{"compound": "VMoB4", "space_group": "Pmmm, #47", "method": "DFT (LDA)", "density of states within about 0.4 eV of the Fermi level [states/eV per atom]": 0.451}